Calculated properties

- Zn$_2$SeTe in P3m1, trigonal: GGA-PBEsol enthalpy of formation -0.50 eV atom⁻¹